{"formula": "beta-SiC", "case": "substitutional Zr on the C site, neutral, Zr relaxed off the site, like an interstitial beside a vacancy, 1e20 defects/cm³, 300 K, relaxation-time approximation", "xc": "HSE06 (partly with r²SCAN force constants) + T-matrix and Boltzmann transport", "remark": "the same calculation in r2SCAN missed its lab check; may not be converged in the phonon mesh; from a small supercell, whose images affect the defect strongly", "phonon frequency (below which 50% of the heat is carried) [THz]": 1.9, "phonon mean free path (below which 50% of the heat is carried) [nm]": 2700}
{"formula": "slab model of the antipolar orthorhombic Pbca HfO2 (001) surface (free-standing, 6 cation layers)", "case": "indexed on a 10.0 × 5.2 × 5.0 Å cell, at -1.5% biaxial strain, bare", "xc": "r²SCAN+rVV10", "remark": "not checked against measurements; the k-mesh can miss a band edge", "electron affinity (from the bulk band edge, mean of both faces) [eV]": 2.82}
{"formula": "2H-MoSe2 (P63/mmc) substitutionally doped with tantalum to 3.2×10²⁰ cm⁻³ (2% of the molybdenum sites)", "case": "bulk layered crystal, periodic array of neutral dopants, at the undoped r2SCAN+rVV10 lattice, site symmetry -6m2", "xc": "r²SCAN+rVV10", "remark": "not checked against measurements", "mean nearest-neighbor distance of Ta [Å]": 2.563, "displacement of Ta from the lattice site [Å]": 0.00, "mean nearest-neighbor distance of the replaced atom in the undoped host [Å]": 2.530}
{"formula": "zinc-blende GaSb", "sg": "F-43m", "case": "C on Ga's site, charge +1, no free-carrier scattering, 1e20 defects/cm³", "xc": "r²SCAN + T-matrix and Boltzmann transport", "remark": "this method missed its lab check on dopants that give free carriers; the defect's scattering is probably a little low", "mean phonon-defect scattering rate from the force-constant change alone (0.5 THz) [ns⁻¹]": 0.013, "mean phonon-defect scattering rate from the force-constant change alone (1 THz) [ns⁻¹]": 0.50, "mean phonon-defect scattering rate from the force-constant change alone (1.5 THz) [ns⁻¹]": 16, "mean phonon-defect scattering rate from the force-constant change alone (2 THz) [ns⁻¹]": 61, "mean phonon-defect scattering rate from the force-constant change alone (3 THz) [ns⁻¹]": 9.9}
{"formula": "the gas-phase oxidative addition Ru(cymene) + SiH2Cl2 → RuH(SiHCl2)(cymene)", "case": "cymene: p-cymene", "xc": "ωB97X-D3(BJ)", "Hirshfeld charge on the Ru in the product [e]": 0.16}
{"formula": "a-InGaZnO (In:Ga:Zn = 5:1:6)", "case": "O atom (neighbours Zn at 1.95 Å (which has 4 O), Zn at 2.06 Å (4 O), In at 2.14 Å (4 O), In at 2.24 Å (6 O); 2.94 Å from the defect) at an O vacancy (charge +1; the missing O was bonded to 2 In and 1 Ga; nearest metals Ga at 1.6 Å, In at 2.0 Å, Zn at 3.2 Å, Zn at 3.3 Å and In at 3.3 Å)", "xc": "HSE06 on r²SCAN geometries", "remark": "a learned potential made the glass; this form is never the stable one in HSE06", "net s spin on the atom (in its PAW sphere) [electrons]": 0.003, "net p spin on the atom (in its PAW sphere) [electrons]": 0.055}
{"formula": "AlN in the flat-layer P6_3/mmc-type hexagonal structure (planarity imposed), 25% of cation sites occupied by Sc", "case": "clamped to the wurtzite phase's (0001) plane at +1% biaxial strain, one quasi-random Al36Sc12N48 cell", "xc": "r²SCAN+rVV10", "remark": "not checked against measurements", "energy relative to the wurtzite film [meV per formula unit]": 215.5}
{"formula": "beta-Si3N4", "case": "substitutional Ge on the Si site paired with a N vacancy, charge -3, on the N site with 3 Si at 1.73 to 1.74 Å, atom: Si with 3 N at 1.76 to 1.81 Å and 1 Ge at 2.36 Å, 1.7 Å from the defect", "xc": "r²SCAN", "Bader charge of Si (ground state) [e]": 2.02, "change in the Bader charge of Si (from the perfect crystal) [e]": -1.09}